Relaxed structures from a DFT study of Si on C's site near the interface of nitrided SiO2 on the polar faces of 4H-SiC

They can include metastable forms and reference structures, such as a clean host or a free molecule. Learned potentials proposed many of the starting structures, and made any amorphous part.

A periodic cell (C82H3N13O62Si123, charge +1, net moment 1 μB), relaxed in r2SCAN:
283
Lattice="11.0972 0 0 -0.4268 11.089 0 -0.4669 -0.38 26.8402" pbc="T T T"
Si 5.01 7.955 0.28
C 7.998 0.73 0.547
C 3.203 7.315 0.546
C 2.032 2.082 0.698
C 0.171 7.979 0.682
N 5.391 9.637 0.712
C 10.137 2.971 0.793
N 5.018 1.425 0.907
N 4.167 4.323 0.91
C 1.193 5.091 0.862
N 8.381 8.833 0.894
N 2.452 10.281 0.919
N 10.554 11.001 0.902
N 7.146 3.601 1.011
N 9.181 5.867 1.014
Si 5.879 4.906 1.07
C 6.124 6.889 1.238
Si 7.127 10.052 1.237
Si 9.742 1.171 1.308
Si 3.77 2.636 1.333
Si 1.976 8.582 1.29
Si 10.054 9.327 1.312
Si 4.133 10.814 1.307
Si 1.581 0.358 1.357
Si 6.703 1.94 1.361
Si 0.766 3.356 1.417
Si 8.775 4.153 1.443
Si 2.946 5.53 1.389
Si -0.192 6.277 1.464
Si 8.01 7.164 1.473
Si 5.258 7.61 2.824
C 1.606 0.395 3.244
C 9.72 1.169 3.212
C 6.741 1.856 3.245
C 3.736 2.611 3.237
C 5.915 4.803 3.213
C 1.981 8.502 3.193
C 10.15 9.266 3.22
C 7.193 10.098 3.175
C 4.182 10.757 3.203
C 0.754 3.335 3.285
C 8.863 4.105 3.309
C 2.865 5.526 3.272
C -0.078 6.292 3.313
C 8.117 7.073 3.334
Si 3.643 9.08 3.823
Si 8.889 10.542 3.849
Si 6.312 0.155 3.885
Si 3.311 0.896 3.876
Si 0.323 1.622 3.887
Si 8.436 2.374 3.895
Si 5.464 3.095 3.871
Si 2.444 3.807 3.905
Si 10.571 4.572 3.929
Si 7.582 5.339 3.92
Si 1.617 6.779 3.901
Si 9.781 7.549 3.936
Si 0.734 9.764 3.872
Si 4.546 5.806 3.97
Si 6.963 8.39 3.97
C 3.751 8.998 5.722
C 6.311 0.14 5.78
C 3.327 0.877 5.768
C 0.332 1.614 5.777
C 8.443 2.361 5.786
C 5.464 3.097 5.773
C 2.472 3.834 5.789
C 10.581 4.578 5.806
C 7.587 5.337 5.807
C 4.602 6.038 5.808
C 1.623 6.792 5.79
C 9.742 7.548 5.814
C 6.764 8.305 5.826
C 0.765 9.744 5.765
C 8.872 10.495 5.756
Si 1.616 0.379 6.397
Si 9.722 1.124 6.402
Si 6.739 1.869 6.416
Si 3.762 2.605 6.406
Si 0.762 3.34 6.415
Si 8.864 4.094 6.412
Si 5.897 4.813 6.436
Si 2.891 5.557 6.432
Si -0.09 6.307 6.425
Si 8.035 7.05 6.445
Si 5.04 7.782 6.393
Si 2.039 8.511 6.412
Si 10.156 9.27 6.422
Si 7.174 10.024 6.44
Si 4.18 10.735 6.401
C 1.616 0.372 8.274
C 9.72 1.114 8.278
C 6.735 1.869 8.304
C 3.762 2.607 8.283
C 0.765 3.343 8.292
C 8.857 4.096 8.283
C 5.878 4.824 8.315
C 2.903 5.564 8.3
C -0.099 6.313 8.296
C 8.018 7.05 8.326
C 5.022 7.781 8.289
C 2.04 8.517 8.308
C 10.152 9.272 8.31
C 7.161 10.01 8.317
C 4.168 10.727 8.295
Si -0.086 -0.095 8.941
Si 8.017 0.642 8.947
Si 5.026 1.37 8.936
Si 2.063 2.085 8.89
Si 10.122 2.846 8.876
Si 7.163 3.597 8.944
Si 1.19 5.098 8.904
Si 9.301 5.808 8.947
Si 6.303 6.552 8.946
Si 5.45 9.499 8.944
Si 4.173 4.329 8.952
Si 3.319 7.284 8.954
Si 0.323 8.029 8.955
Si 8.446 8.781 8.951
Si 2.459 10.241 8.951
C 2.069 2.075 10.75
C 10.111 2.843 10.724
C -0.084 -0.088 10.844
C 8.014 0.642 10.839
C 5.017 1.369 10.831
C 7.164 3.603 10.836
C 1.189 5.111 10.76
C 9.297 5.806 10.844
C 6.298 6.552 10.839
C 8.441 8.787 10.84
C 5.439 9.489 10.843
C 4.171 4.333 10.856
C 3.305 7.277 10.86
C 0.306 8.025 10.861
C 2.448 10.235 10.861
Si 0.756 3.34 11.164
Si 9.735 1.152 11.45
Si 6.724 1.879 11.45
Si 8.014 7.054 11.445
Si 1.614 0.401 11.507
Si 3.728 2.605 11.466
Si 8.89 4.07 11.453
Si 5.888 4.828 11.483
Si 2.869 5.546 11.495
Si -0.097 6.283 11.5
Si 5.01 7.758 11.498
Si 2.01 8.502 11.492
Si 10.144 9.289 11.485
Si 7.144 10.006 11.461
Si 4.164 10.73 11.465
C 0.754 3.334 12.888
C 9.746 1.178 13.348
C 6.704 1.889 13.317
C 8.016 7.065 13.307
C 7.131 10.015 13.347
C 3.709 2.615 13.373
C 8.92 4.058 13.373
C 5.921 4.837 13.395
C 2.843 5.51 13.43
C 4.987 7.729 13.418
C 1.987 8.491 13.377
C 10.132 9.32 13.393
C 4.157 10.716 13.354
C 1.612 0.421 13.495
C -0.111 6.261 13.452
Si 0.38 1.845 13.912
Si 8.425 2.365 13.941
Si 2.235 3.742 13.899
Si -0.354 4.39 13.916
Si 7.675 5.339 13.933
Si 3.702 8.988 13.938
Si 6.275 0.164 13.952
Si 3.352 0.891 14.006
Si 5.441 3.132 13.995
Si 9.692 7.592 13.968
Si 6.717 8.27 13.979
Si 8.823 10.56 13.958
Si 4.568 5.969 14.058
Si 1.584 6.738 14.088
Si 0.737 9.75 14.078
C 0.76 3.308 15.209
H 6.724 8.265 15.46
O 3.65 0.968 15.631
O 8.403 2.196 15.581
O 7.936 5.474 15.55
O 3.501 8.943 15.562
O 8.57 10.744 15.595
N 6.316 0.411 15.696
O 4.554 5.682 15.697
N 9.503 7.798 15.679
N 5.388 3.105 15.756
N 0.75 9.436 15.828
N 1.636 6.801 15.869
Si 7.935 0.758 16.208
Si 5.068 1.463 16.292
H 0.747 3.283 16.299
Si 2.146 8.441 16.302
Si 8.972 6.344 16.441
Si 5.01 4.496 16.732
O 10.342 5.46 16.691
Si -0.617 8.797 16.706
Si 0.597 6.265 17.171
O 6.111 5.181 17.718
O 0.023 7.694 17.729
O 7.914 0.871 17.79
O 3.909 3.924 17.825
O 8.208 6.789 17.768
O 2.603 8.412 17.831
O 9.779 9.717 17.84
O 4.899 1.504 17.906
Si 6.849 6.366 18.523
O 1.106 5.661 18.612
Si 3.99 2.579 18.739
O 5.927 7.69 18.699
O 0.248 0.687 18.886
O 2.506 1.995 18.983
Si 9.994 10.484 19.241
Si 7.601 0.38 19.288
O 5.997 10.349 19.338
O 2.045 10.426 19.349
Si 2.449 8.861 19.358
Si 1.711 0.748 19.587
O 8.973 -0.267 19.806
Si 5.507 8.846 19.754
O 7.383 5.828 19.945
Si 0.617 6.413 20.002
O 3.918 8.786 20.026
O 1.39 7.859 20.084
O 7.384 1.72 20.165
O 4.65 2.78 20.192
O 10.074 6.25 20.151
O -0.395 9.812 20.58
Si 8.741 5.522 20.763
O 8.872 3.895 20.865
O 1.446 0.84 21.202
O 6.21 8.459 21.158
Si 7.886 2.702 21.362
O 1.133 5.689 21.361
Si 5.093 2.561 21.72
Si 0.208 10.662 21.844
O 6.501 3.343 21.956
O 5.4 1.021 22.158
O 7.588 10.434 22.189
O 8.451 6.068 22.257
O 8.649 1.843 22.51
Si 6.607 9.208 22.514
O 3.877 3.033 22.666
O 10.53 0.047 22.794
O 1.25 9.867 22.815
Si 8.975 0.338 23.018
Si 1.23 5.754 22.952
O 5.311 9.772 23.304
O 1.618 4.263 23.413
O 2.444 6.788 23.393
Si 7.639 6.593 23.524
O 7.335 8.162 23.471
Si 5.274 0.21 23.553
O 6.223 5.817 23.759
O -0.094 6.227 23.755
O 3.719 0.174 23.923
Si 2.992 3.58 23.882
Si 2.031 10.308 24.168
O 3.885 4.76 24.531
O 8.626 0.029 24.588
O 6.137 0.872 24.776
O 8.546 6.432 24.83
Si 2.853 7.396 24.805
O 2.614 8.967 24.885
O 2.563 2.482 24.977
Si 5.207 5.526 24.951
Si 10.083 6.065 25.094
O 1.499 0.059 25.158
O -0.1 2.097 25.202
O 8.255 2.398 25.341
O 4.512 7.144 25.348
O 10.029 4.47 25.435
Si 7.598 0.893 25.513
Si 1.381 1.604 25.666
Si 9.727 2.919 25.812
O 2.16 6.632 26.047
O -0.435 7.213 26.116
O 5.811 4.875 26.239
H 0.764 4.699 26.614

A periodic cell (C82H3N13O62Si123, charge +3, net moment 1 μB), relaxed in r2SCAN:
283
Lattice="11.0972 0 0 -0.4268 11.089 0 -0.4669 -0.38 26.8402" pbc="T T T"
Si 6.18 4.666 0.071
Si 5.09 7.822 0.211
C 3.241 7.308 0.509
C 8.015 0.667 0.555
C 2.095 2.088 0.698
C 0.183 7.949 0.668
N 5.431 9.47 0.729
C 10.179 2.934 0.809
C 6.332 6.493 0.76
N 5.054 1.343 0.916
N 7.195 3.557 0.869
N 4.449 4.374 0.881
C 1.237 5.069 0.864
N 8.386 8.756 0.883
N 2.474 10.251 0.916
N 10.574 10.971 0.901
N 9.248 5.815 1.012
Si 7.132 9.968 1.233
Si 9.758 1.127 1.319
Si 2.004 8.57 1.287
Si 10.064 9.291 1.309
Si 4.158 10.702 1.321
Si 1.606 0.339 1.351
Si 6.727 1.863 1.357
Si 3.836 2.56 1.363
Si 0.807 3.332 1.433
Si 2.923 5.628 1.414
Si 8.042 7.062 1.389
Si 8.845 4.122 1.451
Si -0.157 6.26 1.467
Si 5.329 5.609 2.014
C 1.609 0.381 3.236
C 9.696 1.128 3.219
C 6.733 1.879 3.237
C 3.755 2.618 3.239
C 2.04 8.473 3.199
C 10.141 9.239 3.213
C 7.11 10.009 3.17
C 4.195 10.686 3.216
C 0.766 3.332 3.294
C 8.831 4.088 3.306
C 2.885 5.567 3.304
C -0.126 6.291 3.314
C 7.953 7.056 3.276
C 5.862 4.872 3.515
Si 6.298 0.151 3.893
Si 3.311 0.865 3.886
Si 0.317 1.602 3.9
Si 8.43 2.353 3.918
Si 5.447 3.089 3.944
Si 2.458 3.819 3.938
Si 10.561 4.558 3.941
Si 1.572 6.792 3.928
Si 9.697 7.549 3.929
Si 3.701 9.02 3.949
Si 0.746 9.747 3.882
Si 8.857 10.488 3.865
Si 7.596 5.338 3.994
Si 6.769 8.324 3.962
Si 4.518 6.115 4.119
C 6.291 0.15 5.782
C 3.313 0.885 5.773
C 0.317 1.61 5.78
C 8.428 2.358 5.797
C 5.449 3.1 5.814
C 2.467 3.845 5.807
C 10.562 4.573 5.809
C 7.585 5.335 5.849
C 1.595 6.798 5.805
C 9.694 7.544 5.801
C 6.705 8.29 5.816
C 3.718 9.02 5.811
C 0.743 9.74 5.769
C 8.844 10.485 5.758
C 4.571 6.095 5.923
Si 1.598 0.378 6.415
Si 9.706 1.118 6.419
Si 3.744 2.609 6.443
Si 0.747 3.337 6.434
Si -0.125 6.307 6.439
Si 10.129 9.266 6.434
Si 7.144 10.025 6.447
Si 4.161 10.757 6.446
Si 6.727 1.87 6.453
Si 8.856 4.085 6.451
Si 5.879 4.825 6.481
Si 2.854 5.568 6.485
Si 8.003 7.05 6.476
Si 5.002 7.817 6.509
Si 2.005 8.519 6.46
C 1.6 0.375 8.284
C 9.704 1.113 8.286
C 6.721 1.873 8.325
C 3.743 2.613 8.305
C 0.747 3.345 8.3
C 8.842 4.096 8.305
C 5.861 4.832 8.344
C 2.877 5.571 8.333
C -0.125 6.318 8.302
C 7.992 7.059 8.342
C 2.014 8.521 8.338
C 10.131 9.271 8.314
C 7.138 10.009 8.321
C 4.153 10.742 8.325
C 5.004 7.8 8.359
Si 2.044 2.089 8.915
Si 10.107 2.845 8.9
Si 1.163 5.102 8.93
Si -0.102 -0.094 8.96
Si 8.002 0.643 8.969
Si 5.01 1.381 8.972
Si 7.147 3.601 8.976
Si 4.152 4.335 8.987
Si 9.28 5.813 8.972
Si 6.285 6.559 8.991
Si 3.292 7.292 9.002
Si 0.298 8.032 8.983
Si 8.426 8.788 8.975
Si 5.434 9.518 8.992
Si 2.441 10.249 8.982
C 10.096 2.846 10.74
C 2.052 2.081 10.766
C 1.168 5.118 10.777
C -0.098 -0.084 10.855
C 8 0.646 10.853
C 5.003 1.381 10.853
C 7.149 3.61 10.856
C 4.154 4.341 10.877
C 9.28 5.813 10.859
C 6.284 6.558 10.868
C 3.287 7.284 10.888
C 0.287 8.03 10.879
C 8.425 8.794 10.855
C 5.426 9.502 10.873
C 2.434 10.244 10.88
Si 0.74 3.345 11.188
Si 1.598 0.408 11.533
Si 9.721 1.156 11.473
Si 6.71 1.885 11.475
Si 3.711 2.613 11.493
Si 8.876 4.076 11.477
Si 5.873 4.833 11.513
Si 2.85 5.552 11.522
Si -0.115 6.289 11.525
Si 8 7.062 11.472
Si 4.995 7.767 11.529
Si 1.992 8.512 11.517
Si 10.128 9.296 11.509
Si 7.132 10.014 11.492
Si 4.149 10.742 11.494
C 0.741 3.342 12.908
C 6.693 1.897 13.335
C 8.005 7.074 13.327
C 9.734 1.185 13.364
C 3.695 2.625 13.392
C 8.909 4.066 13.389
C 5.908 4.845 13.414
C 2.83 5.518 13.444
C 4.976 7.738 13.438
C 1.975 8.504 13.391
C 10.12 9.329 13.411
C 7.121 10.022 13.37
C 4.146 10.727 13.373
C 1.599 0.43 13.511
C -0.122 6.269 13.467
Si 0.367 1.853 13.934
Si 2.221 3.751 13.921
Si -0.366 4.398 13.939
Si 6.265 0.172 13.975
Si 3.339 0.901 14.027
Si 8.414 2.374 13.961
Si 5.429 3.14 14.016
Si 7.663 5.347 13.954
Si 9.682 7.601 13.987
Si 6.706 8.278 14.005
Si 3.692 9 13.955
Si 8.812 10.569 13.984
Si 4.554 5.978 14.076
Si 1.575 6.751 14.099
Si 0.726 9.759 14.1
C 0.748 3.315 15.229
H 6.712 8.27 15.485
O 3.639 0.977 15.647
O 8.394 2.209 15.598
O 7.929 5.48 15.567
O 3.496 8.961 15.575
O 8.562 10.758 15.618
N 6.31 0.419 15.714
O 4.535 5.69 15.709
N 9.498 7.806 15.695
N 5.378 3.114 15.772
N 0.746 9.445 15.845
N 1.639 6.816 15.869
Si 7.927 0.774 16.231
Si 5.06 1.469 16.306
H 0.735 3.289 16.318
Si 2.146 8.454 16.318
Si 8.968 6.349 16.454
Si 4.999 4.508 16.745
O 10.342 5.466 16.689
Si -0.618 8.8 16.723
Si 0.604 6.266 17.157
O 6.094 5.208 17.724
O 0.034 7.693 17.735
O 7.903 0.903 17.812
O 3.905 3.933 17.838
O 8.205 6.798 17.779
O 2.62 8.424 17.841
O 4.892 1.503 17.916
O 9.775 9.713 17.857
Si 6.836 6.39 18.524
O 1.142 5.664 18.585
Si 3.991 2.586 18.74
O 5.935 7.725 18.713
O 0.265 0.686 18.892
O 2.509 2.015 19.01
Si 10.002 10.492 19.246
Si 7.612 0.41 19.312
Si 2.471 8.873 19.368
O 2.066 10.437 19.368
O 6.003 10.382 19.376
Si 1.724 0.755 19.594
O 8.989 -0.238 19.817
Si 5.52 8.874 19.773
Si 0.616 6.436 19.943
O 7.364 5.847 19.95
O 10.073 6.268 20.036
O 1.409 7.865 20.085
O 3.933 8.799 20.056
O 7.403 1.746 20.206
O 4.688 2.774 20.183
O -0.391 9.814 20.59
Si 8.763 5.56 20.696
O 8.867 3.94 20.876
O 1.461 0.846 21.214
O 6.243 8.495 21.181
O 1.061 5.694 21.325
Si 7.896 2.746 21.385
Si 5.108 2.53 21.702
Si 0.216 10.67 21.84
O 6.489 3.348 22.001
O 5.43 1.002 22.171
O 8.573 6.177 22.184
O 7.549 10.579 22.154
Si 6.673 9.285 22.499
O 8.691 1.929 22.554
O 3.835 2.954 22.619
O 10.542 0.07 22.794
O 1.252 9.877 22.833
Si 1.134 5.749 22.905
Si 8.996 0.402 22.999
O 1.521 4.239 23.341
O 6.174 6.143 23.38
Si 7.717 6.733 23.389
O 2.305 6.83 23.369
O 7.569 8.323 23.422
O 5.38 9.763 23.362
Si 5.31 0.2 23.565
O -0.174 6.195 23.747
Si 2.924 3.589 23.754
O 3.756 0.166 23.942
O 3.787 4.896 24.223
Si 2.054 10.317 24.162
Si 5.172 5.609 24.468
O 8.654 0.029 24.57
O 6.148 0.876 24.811
O 8.455 6.363 24.779
Si 2.801 7.398 24.76
O 2.621 8.969 24.901
O 2.594 2.589 24.991
Si 10.01 6.04 25.077
O 1.558 0.097 25.169
O -0.054 2.116 25.217
O 4.509 7.077 25.253
O 8.275 2.369 25.385
O 5.941 4.486 25.353
Si 7.625 0.855 25.505
O 10.003 4.461 25.481
Si 1.438 1.64 25.653
Si 9.751 2.896 25.819
O 2.175 6.622 26.039
O -0.474 7.18 26.108
H 0.794 4.7 26.614

A periodic cell (C82H3N13O62Si123, charge +2), relaxed in r2SCAN:
283
Lattice="11.0972 0 0 -0.4268 11.089 0 -0.4669 -0.38 26.8402" pbc="T T T"
Si 5.001 7.934 0.276
C 3.198 7.306 0.54
C 7.981 0.74 0.555
C 2.026 2.084 0.7
Si 5.877 4.905 0.661
C 0.155 7.972 0.677
N 5.395 9.611 0.702
C 10.115 2.975 0.814
N 5.011 1.414 0.903
N 4.222 4.33 0.918
C 1.208 5.083 0.874
N 8.361 8.809 0.904
N 2.443 10.271 0.917
N 10.536 10.994 0.905
N 9.183 5.857 1.022
N 7.069 3.674 1.068
C 6.118 6.783 1.185
Si 7.114 10.037 1.243
Si 9.729 1.166 1.32
Si 3.769 2.617 1.334
Si 1.963 8.574 1.29
Si 10.039 9.315 1.32
Si 4.125 10.789 1.306
Si 1.57 0.349 1.355
Si 6.676 1.932 1.374
Si 0.759 3.352 1.429
Si 2.959 5.54 1.411
Si 8.771 4.173 1.476
Si -0.183 6.271 1.469
Si 8.005 7.134 1.478
Si 5.225 7.542 2.809
C 1.591 0.38 3.241
C 9.707 1.151 3.221
C 6.74 1.823 3.246
C 3.721 2.593 3.234
C 1.959 8.492 3.191
C 10.133 9.252 3.225
C 7.176 10.06 3.179
C 4.171 10.743 3.196
C 0.748 3.319 3.294
C 8.855 4.089 3.332
C 2.87 5.509 3.293
C -0.083 6.277 3.318
C 8.105 7.045 3.344
C 5.904 4.734 3.662
Si 3.644 9.05 3.79
Si 6.306 0.118 3.884
Si 3.295 0.868 3.871
Si 0.314 1.605 3.894
Si 8.433 2.353 3.912
Si 5.443 2.988 3.881
Si 2.436 3.795 3.916
Si 10.575 4.557 3.942
Si 1.61 6.771 3.909
Si 9.775 7.536 3.944
Si 0.722 9.748 3.874
Si 8.874 10.519 3.858
Si 7.631 5.331 4.002
Si 6.932 8.345 3.968
Si 4.525 5.827 4.054
C 3.749 8.993 5.712
C 6.307 0.134 5.779
C 3.321 0.872 5.765
C 0.328 1.607 5.782
C 8.442 2.353 5.798
C 5.462 3.09 5.799
C 2.469 3.832 5.798
C 10.579 4.57 5.816
C 1.616 6.786 5.796
C 9.738 7.542 5.821
C 6.754 8.292 5.831
C 0.76 9.738 5.768
C 8.866 10.486 5.763
C 7.602 5.334 5.876
C 4.598 6.058 5.888
Si 1.61 0.371 6.404
Si 9.722 1.112 6.414
Si 6.749 1.851 6.431
Si 3.742 2.596 6.417
Si 0.757 3.331 6.427
Si 8.876 4.078 6.444
Si -0.095 6.303 6.438
Si 5.03 7.797 6.426
Si 2.038 8.509 6.415
Si 10.154 9.265 6.432
Si 7.169 10.014 6.446
Si 4.173 10.728 6.401
Si 5.894 4.817 6.467
Si 2.874 5.556 6.459
Si 8.037 7.06 6.475
C 1.614 0.369 8.279
C 9.719 1.11 8.286
C 6.733 1.867 8.314
C 3.762 2.605 8.291
C 0.764 3.339 8.3
C 8.859 4.091 8.306
C 5.878 4.82 8.337
C 2.899 5.562 8.319
C -0.103 6.31 8.305
C 8.017 7.052 8.347
C 5.02 7.788 8.313
C 2.039 8.515 8.311
C 10.15 9.269 8.317
C 7.158 10.007 8.323
C 4.166 10.725 8.297
Si 5.024 1.365 8.947
Si 2.058 2.081 8.9
Si 10.124 2.838 8.893
Si 1.183 5.095 8.919
Si -0.086 -0.1 8.953
Si 8.018 0.636 8.96
Si 7.162 3.594 8.964
Si 4.171 4.328 8.97
Si 9.299 5.808 8.966
Si 6.3 6.554 8.966
Si 3.316 7.287 8.972
Si 0.322 8.027 8.966
Si 8.445 8.783 8.969
Si 5.448 9.502 8.963
Si 2.458 10.238 8.96
C 10.11 2.841 10.736
C 8.013 0.642 10.848
C 5.016 1.37 10.838
C 2.068 2.075 10.758
C 7.163 3.602 10.849
C 1.186 5.111 10.772
C -0.085 -0.089 10.851
C 4.168 4.332 10.868
C 9.296 5.807 10.857
C 6.296 6.553 10.853
C 3.303 7.278 10.871
C 0.305 8.025 10.869
C 8.44 8.789 10.852
C 5.438 9.492 10.856
C 2.448 10.235 10.867
Si 0.756 3.339 11.174
Si 1.613 0.399 11.519
Si 9.734 1.15 11.463
Si 6.722 1.878 11.463
Si 3.728 2.605 11.479
Si 8.89 4.071 11.469
Si 5.886 4.828 11.498
Si 2.867 5.547 11.509
Si -0.099 6.285 11.514
Si 8.012 7.056 11.46
Si 5.008 7.76 11.512
Si 2.008 8.504 11.504
Si 10.143 9.289 11.499
Si 7.143 10.007 11.478
Si 4.163 10.731 11.478
C 0.754 3.336 12.898
C 6.703 1.891 13.327
C 8.014 7.067 13.318
C 9.745 1.179 13.358
C 3.708 2.617 13.381
C 8.919 4.06 13.383
C 5.919 4.839 13.405
C 2.842 5.512 13.437
C 4.986 7.732 13.428
C 1.986 8.495 13.384
C 10.131 9.322 13.403
C 7.129 10.017 13.36
C 4.156 10.719 13.363
C 1.611 0.423 13.502
C -0.111 6.263 13.46
Si 0.379 1.844 13.922
Si 2.236 3.745 13.909
Si -0.355 4.394 13.928
Si 7.673 5.341 13.945
Si 3.701 8.991 13.948
Si 6.273 0.166 13.965
Si 3.351 0.893 14.017
Si 8.424 2.367 13.953
Si 5.44 3.134 14.007
Si 9.691 7.595 13.979
Si 6.715 8.272 13.993
Si 8.821 10.562 13.973
Si 4.566 5.972 14.067
Si 1.584 6.743 14.097
Si 0.736 9.752 14.089
C 0.759 3.31 15.215
H 6.722 8.267 15.473
O 3.647 0.971 15.639
O 8.402 2.201 15.59
O 7.935 5.475 15.56
O 3.501 8.949 15.569
O 8.567 10.75 15.607
N 6.315 0.414 15.706
O 4.547 5.685 15.702
N 9.502 7.801 15.687
N 5.385 3.109 15.765
N 0.75 9.439 15.836
N 1.639 6.806 15.872
Si 7.933 0.765 16.222
Si 5.065 1.466 16.302
H 0.745 3.284 16.304
Si 2.148 8.446 16.312
Si 8.97 6.347 16.45
Si 5.004 4.502 16.74
O 10.342 5.463 16.693
Si -0.617 8.799 16.715
Si 0.6 6.266 17.169
O 6.098 5.199 17.722
O 0.028 7.695 17.733
O 7.908 0.889 17.803
O 3.903 3.928 17.828
O 8.201 6.797 17.771
O 2.611 8.419 17.839
O 9.772 9.714 17.846
O 4.892 1.505 17.913
Si 6.836 6.385 18.523
O 1.119 5.664 18.606
Si 3.981 2.582 18.739
O 5.924 7.714 18.704
O 0.243 0.688 18.887
O 2.497 2.004 18.987
Si 9.987 10.487 19.244
Si 7.598 0.398 19.302
Si 2.453 8.871 19.366
O 2.043 10.434 19.355
O 5.988 10.372 19.353
Si 1.705 0.754 19.587
O 8.968 -0.261 19.812
Si 5.505 8.866 19.764
O 7.365 5.847 19.947
Si 0.61 6.427 19.981
O 3.918 8.798 20.043
O 10.066 6.264 20.099
O 1.392 7.866 20.086
O 7.388 1.735 20.188
O 4.652 2.779 20.19
O -0.403 9.815 20.584
Si 8.741 5.55 20.734
O 8.854 3.925 20.87
O 1.439 0.848 21.204
O 6.22 8.487 21.169
Si 7.877 2.731 21.375
O 1.092 5.699 21.352
Si 5.081 2.551 21.716
Si 0.195 10.673 21.841
O 6.479 3.347 21.977
O 5.387 1.015 22.167
O 8.494 6.133 22.223
O 7.545 10.524 22.185
O 8.659 1.902 22.538
Si 6.622 9.257 22.511
O 3.84 3.006 22.648
O 10.518 0.065 22.79
O 1.232 9.879 22.823
Si 1.177 5.761 22.939
Si 8.97 0.387 23.017
O 5.318 9.77 23.33
O 1.57 4.265 23.391
O 2.379 6.807 23.392
Si 7.659 6.669 23.461
O 7.435 8.252 23.453
Si 5.265 0.207 23.561
O 6.177 5.973 23.583
Si 2.951 3.588 23.837
O -0.141 6.223 23.756
O 3.713 0.171 23.944
Si 2.01 10.321 24.171
O 3.853 4.803 24.427
O 8.63 0.065 24.592
Si 5.169 5.615 24.749
O 6.121 0.878 24.79
O 8.487 6.401 24.809
Si 2.796 7.409 24.801
O 2.568 8.976 24.907
O 2.545 2.529 24.987
Si 10.034 6.065 25.089
O 1.485 0.086 25.158
O -0.123 2.113 25.221
O 4.48 7.15 25.312
O 8.215 2.421 25.385
Si 7.585 0.899 25.514
O 10.004 4.48 25.468
Si 1.367 1.627 25.663
Si 9.701 2.929 25.829
O 5.863 4.849 25.955
O 2.14 6.621 26.05
O -0.479 7.211 26.115
H 0.776 4.696 26.624
